Calculated properties

cyclo-C(CHCH3)CHCHCHCH adsorbed on Rh(211) was studied in optB88-vdW//rev-vdW-DF2 (remark: the same calculation in rev-vdW-DF2 missed its lab check on binding energies), where its harmonic Gibbs free energy of adsorption at 10 Pa and 200 °C equals -2.12 eV, its harmonic Gibbs free energy of adsorption at 10 Pa and 300 °C equals -1.82 eV and its harmonic Gibbs free energy of adsorption at 10 Pa and 400 °C equals -1.53 eV.